## amorphous InGaZnO₄, O atom (bonded to 2 In, 1 Ga and 1 Zn; 3.16 Å from the defect) at an O vacancy (charge 0; the missing O was bonded to 3 In and 1 Ga; nearest metals In at 1.9 Å, In at 2.0 Å, In at 2.5 Å, Ga at 2.5 Å and Ga at 2.9 Å)
LAK on r2SCAN geometries results
remark: such values missed their lab check; a learned potential made the glass
¹⁷O quadrupolar coupling constant C_Q: 2.70 MHz